Simulation summary

Calculations on monoclinic SbH3F8 (space group P2_1) with r2SCAN+rVV10 yield an energy above hull of 20 meV/atom, a cohesive energy of 3.45 eV/atom, a density of 3.47 g/cm³ and a formation energy with spin-orbit coupling of -2.043 eV/atom.
Calculations on ZnMnF6 (space group R-3) with r2SCAN+U yield a Curie temperature of 5.7 K, a mean field temperature of 7.4 K, a Curie Weiss temperature of 7.4 K, a magnon bandwidth of 1.9 meV, a spin wave stiffness of 4.9 meV Å² and an exchange stiffness of 0.06 pJ/m. Experimentally, it has a Curie temperature of 9.5 K and a Curie-Weiss temperature of 6 K (LiSbF6 type).